Compound	Space group	Theory	Remark	E$_f$ [eV per atom]
Al1 P3	R$\bar{3}$m	LDA	doubtful: it includes the strain energy of another functional's geometry	-0.3
K6 O1 Te2	P$\bar{3}$m1	r²SCAN	-	-1.2
Ga1 S2 Sb1	P2/c	GGA-PBEsol	-	-0.4
Au1 Ba1 H3	R3m	r²SCAN	-	-0.4
As1 Ga1 In5 P5	P3m1	LDA	doubtful: it includes the strain energy of another functional's geometry	-0.2
SrNi2Si2	I4/mmm	PET-OMat-S (machine-learned potential)	-	-0.6
K1 Nb1 Se2	P6$_3$/mmc	BEEF-vdW	-	-1.0
Au2 Cu1 Ni1 Ti2 Zn2	P$\bar{4}$m2	PET-OMat-S (machine-learned potential)	-	-0.3
Bi1 Cd1 K3 Mg1 O6	C2	MS1	doubtful: it includes the strain energy of another functional's geometry	-1.5
Al6 P5 Sb1	P3m1	rev-vdW-DF2	doubtful: it includes the strain energy of another functional's geometry	-0.5
Ca1 Cd1 O6 Sn2	Imm2	LDA	doubtful: it includes the strain energy of another functional's geometry	-2.1
Zr2FeHg	P4/mmm	RPA@PBEsol	doubtful: it includes the strain energy of another functional's geometry	-0.2
Ga2 Mg1 Nb1	P4/mmm	MACE-MPA-0 (machine-learned potential)	-	-0.2
Sn1 Ti5	Cmmm	r²SCAN	-	-0.2
2H-CuAlO$_2$	-	r²SCAN	-	-2.3
Ca2 Ni3 Si6 Sr1	C2/m	rVV10	doubtful: it includes the strain energy of another functional's geometry	-0.5
Ge1 Ni1 Pd1 Si1	Pmc2$_1$	AM05	-	-0.5
As3 Y1 Zn3	P6$_3$/mmc	HSE	-	-0.7
Nb3 Pd1	P4/mmm	TPSS	-	-0.1
Ag3 Na1 Se4 Zr1	P$\bar{4}$3m	WC	-	-0.7
Pd5 Sn1	R32	PET-OMat-S (machine-learned potential)	-	-0.3
Sb1 Ta1 Ti2	P4/mmm	optB88-vdW	-	-0.2
YInAl2N4	I-4	r²SCAN	-	-1.2
Al2 Bi1 O8 Sb1	Cmmm	LDA	-	-2.3